Q: What does DFT (PBEsol) give for Fe2PtNi [Pmmm]?
A: The unit cell dimension a is 2.619 angstrom, the lattice constant b is 3.625 angstrom, the unit cell dimension c is 5.165 angstrom, the crystal density is 12.37 g/cc, the mean NN distance is 2.492 angstrom and the minimum nearest-neighbour distance is 2.420 angstrom.

Q: What does PBE0@PBE give for a (11-20)-oriented surface of Li4PCl [R-3m, No. 166] (10.5 Å thick film)?
A: The computed E_g^dir is 2.699 eV.

Task: estimate the PBEsol+U result for Zn_{Cu} in CuCsO2 [Cmcm, No. 63] (12.5% Zn-doped).
Answer: computed largest energy gap near the Fermi level 0.700 eV and computed gap between the highest occupied and lowest unoccupied levels 0.411 eV

Q: What does DFT (r2SCAN) give for Sc3GaBAl3N8 [Pm]?
A: The volume is 11.5 Å3/atom.

Task: estimate the DFT (r2SCAN) result for a (110)-oriented surface of La3PTe2 [I4/mmm, No. 139] (6.3 Å thick film).
Answer: computed E_gap 0.00 eV

Task: estimate the AM05 result for N_{O} (next to 1 Ge and 2 Si) in ordered Ge0.5Si0.5O2 [Cmmm, No. 65] (doped with 6.25% nitrogen and biaxially strained by +2% in the (001) plane (tetragonal {001})).
Answer: total spin magnetic moment of the cell 1 μ_B and highest spin moment of any atom 0.779 μ_B

Q: What does DFT-LDA give for Si_{N} in wurtzite H4NF (1 out of 6)?
A: The total spin magnetic moment of the cell is 1 μ_B and the highest spin moment of any atom is 0.098 μ_B.

Q: What does rev-vdW-DF2 give for Pb_{Bi} (next to 6 Se) in laitakarite (Bi4Se3) (25% Pb-doped) (remark: doubtful)?
A: The change in average atomic volume is -1.603 %.